{"compound": "Ba2MgAu", "space_group": "P4/mmm", "method": "r2SCAN", "EFG tensor eigenvalue V_zz for Au [×10²¹ V/m²]": -7.26}
{"compound": "FePd2Pt", "space_group": "P21/m", "method": "r²SCAN with spin–orbit coupling", "MCA constant [MJ/m³]": 0.43, "magnetic anisotropy energy (MAE) [meV per magnetic atom]": 0.15, "magnetic anisotropy field H_K [T]": 1.2, "magnetic hardness parameter κ": 0.82, "upper bound on (BH)_max [kJ/m³]": 157}